DFT results

* NH3 adsorbed on chlorinated α-Al2O3(0001), with 5.1 terminal Cl and 5.1 bridging OH per nm², molecularly adsorbed at 0.73 per nm²: ωB97M-V//r2SCAN+rVV10 (remark: not checked against measurements; at best metastable, as a reacted form is lower in r2SCAN+rVV10) adsorption energy (negative if bound) -0.98 eV
* W(NtBu)2(NMe2)2 adsorbed on bare Ge(100), with buckled dimers (p(2×2)), molecularly adsorbed at 0.39 per nm²: HSE06-D3//r2SCAN+rVV10 (remark: the same calculation in r2SCAN+rVV10 missed its lab check) adsorption energy (negative if bound) -2.51 eV
* O3 adsorbed on Ru(0001) precovered with 0.6 cymene per nm², 1.59 nm² cell, cymene: p-cymene: optB88-vdW//rev-vdW-DF2 (remark: the same calculation in rev-vdW-DF2 missed its lab check on clean surfaces; includes a transfer of charge that depends on the cell, and is probably overstated; an adsorbed state may be short-lived; only a state on top of the layer, and a chemisorbed one may have been missed; it may split as it lands) adsorption energy (negative if bound) -0.84 eV
* GeH$_{4}$ on the 2×1 reconstructed Si(100) surface terminated by one H per dimer atom, molecularly adsorbed at 0.85 per nm²: HSE06-D3//r2SCAN+rVV10 (remark: not checked against measurements) adsorption energy (negative if bound) -0.30 eV